We ran DFT (r2SCAN) on the phosphorus–phosphorus complex (P_In–P_In) in zincblende InP (No. 216) (charge +2, Cs symmetry, local vibrational mode: the 11th highest of 12 found about its light atoms, in a phonon gap) (remark: its lab check passed, but had no case like this; the defect has a further local mode, which wasn't calculated; further local modes may be missing; may depend on the cell's size and k-points) and found that its harmonic vibrational frequency is 193 cm^-1.
We ran r2SCAN+rVV10 on a gain peak (mostly the O-H stretch of hydrogen-bonded OH bonded to Si; the lower in wavenumber of 2 such) in the infrared difference spectrum (after less before, reacting groups only, field normal to the surface, 20 cm-1 line width) of the step O-HfCl3* + glycol → O-HfCl2(OCH2CH2OH)* + HCl (earlier: HfCl4 binds at O-H and loses Cl as HCl) on α-cristobalite SiO2(101) with 4.9 single silanols per nm² (1.6 nm² cell) (remark: such values missed their lab check in r2SCAN+rVV10; the product may have lower forms) and found that its harmonic frequency is 3261 cm^-1.
We ran DFT (PBEsol) on the band of the C-H stretch of CH3 bonded to N (the higher in wavenumber of 2 such; 2 modes per cell) at the reacting site after the step SiMe3(NMe2) → SiMe3* + NMe2* on clean p(2×2)-reconstructed Ge(100) surface with asymmetric dimers (supercell cross-section 1.3 nm²) (remark: the product may have lower forms) and found that its intensity-weighted average harmonic wavenumber is 2923 cm^-1.
We ran HSE06 at r2SCAN's lattice on the aluminum–copper complex (Al_Zn–Cu_Zn) in wurtzite ZnO (No. 186) (charge +1, Cs symmetry, local vibrational mode: the highest of 7, mainly a stretch of O-Al) (remark: its lab check passed, but had no case like this) and found that its harmonic vibrational frequency is 714 cm^-1.